WMoGeSi3 (P4mm), (110) surface, 4.6 Å film by PBE → surface energy 2.00 J/m²
zinc-blende BAs, (110) facet, 6.8 Å thick layer by PET-MAD-S 1.6 (machine-learned potential) → surface energy 1.60 J/m²
In4NAs3 (#160), (11-20) facet, 8.1 Å thick layer by PBEsol (remark: doubtful: it includes the strain energy of another functional's geometry) → surface energy 0.38 J/m²
Sc-Hf-Ru compound ScHfRu2 (#123), (110) facet, 4.6 Å thick layer by PET-OMAD-S (machine-learned potential) → surface energy 2.11 J/m²
theta-Al2O3 (C2/m), (100) surface, 11.5 Å film by PET-MAD-S 1.6+D3(BJ) (machine-learned potential) → surface energy 1.00 J/m² [expt.: Al2O3 (phase not stated): mean surface energy = 0.905 J/m² (face)]
Ta2W2CN3 (#44), (100) facet, 5.8 Å thick layer by PET-OMat-S (machine-learned potential) → surface energy 2.51 J/m²
Ga2AlP2Sb (#156), (11-20) facet, 6.1 Å thick layer by PBEsol (remark: doubtful: it includes the strain energy of another functional's geometry) → surface energy 0.72 J/m²
Ir-Pt compound Ir3Pt (#194), (0001) facet, 9.0 Å thick layer by PBEsol → surface energy 2.21 J/m²
manganese tungsten oxide (MnWO4) (#13), (001) facet, 7.5 Å thick layer by PBE (remark: doubtful: it includes the strain energy of another functional's geometry) → surface energy 1.04 J/m²
Ti-W compound TiW4 (#12), (100) facet, 12.8 Å thick layer by PET-OMat-S (machine-learned potential) → surface energy 3.35 J/m²
PdTeSe (#156), (11-20) facet, 9.8 Å thick layer by PBEsol → surface energy 0.76 J/m²
RuNiGeSi (#4), (001) facet, 14.1 Å thick layer by PBE (remark: doubtful: it includes the strain energy of another functional's geometry) → surface energy 1.64 J/m²
gold aluminum sulfide (AuAlS3) (#9), (010) facet, 11.3 Å thick layer by PBE (remark: doubtful: it includes the strain energy of another functional's geometry) → surface energy 0.39 J/m²
InGa2Al2As5 (R3m), (11-20) surface, 6.1 Å film by LDA → surface energy 0.82 J/m²
Fe (#225), (001) facet, 3.4 Å thick layer by LDA (remark: doubtful: it includes the strain energy of another functional's geometry) → surface energy 3.56 J/m² [expt.: Fe (Im-3m): mean surface energy = 2.1 J/m² (generally measured just below the melting point)]
CsCNS (Pnma), (100) surface, 12.3 Å film by PBE → surface energy 0.09 J/m²